With PBEsol, we obtain for Ta5As2P3 (space group P-6m2) a formation enthalpy of -0.9 eV/atom.
With SevenNet-0 (machine-learned potential), we obtain for Al2HfO5 (space group C2/c) a formation enthalpy of -3.2 eV/atom.
With PBEsol, we obtain for SiGeN2O (space group P1) a formation enthalpy of -1.1 eV/atom.
With PBEsol, we obtain for Cd4HgSeTe4 (space group I-4) a formation enthalpy of -0.4 eV/atom.
With MACE-MPA-0 (machine-learned potential), we obtain for KNa2PO3S (space group Cm) a formation enthalpy of -2.0 eV/atom.
Calculations on K3BrCl2F6 (space group C2/m) with HSE06 yield a formation enthalpy of -1.7 eV/atom.
Calculations on MnSbO2I (space group P21/m) with PBEsol (remark: not the ground state) yield a formation enthalpy of -1.1 eV/atom.
Calculations on manganese carbodiimide (space group P-6m2) with LDA (remark: doubtful: it includes the strain energy of another functional's geometry) yield a formation enthalpy of -0.2 eV/atom.
Calculations on HfRu2P2 (space group I4/mmm) with PBEsol yield a formation enthalpy of -0.9 eV/atom.
With r2SCAN+D4, we obtain for CuAlS2 (space group P63/mmc) a formation enthalpy of -0.9 eV/atom.
With TPSS, we obtain for Ta2Ru (space group P-3m1) (remark: doubtful: it includes the strain energy of another functional's geometry) a formation enthalpy of -0.3 eV/atom.
Calculations on K2BiIO6 (space group Fm-3m) with MACE-MPA-0 (machine-learned potential) yield a formation enthalpy of -1.2 eV/atom.
With r²SCAN, we obtain for InAlPAs (space group Pmc21) a formation enthalpy of -0.5 eV/atom.
Calculations on Sc3Ir2Ga (space group P4/mmm) with PET-OMAD-S (machine-learned potential) yield a formation enthalpy of -0.9 eV/atom.
With PBEsol, we obtain for Sr2GaSi (space group Amm2) a formation enthalpy of -0.5 eV/atom.
Calculations on Mo3Rh5 (space group Amm2) with r²SCAN yield a formation enthalpy of -0.2 eV/atom.